Calculated properties

With GGA-PBE, we obtain for a P-on-S substitution (PS) (next to 4 Cd) in Cd₃Hg₂S₃Se₂ [R3m, rhombohedral] (1 out of 12) an energy of substitution of 2.11 eV.